{"compound": "åkermanite-type CoBa2Ge2O7", "system": "neutral Co antisite on the Ge site, cell size N_atoms = 24", "method": "RS-DDH", "remark": "doubtful", "calculated largest energy gap near the Fermi level [eV]": 1.668}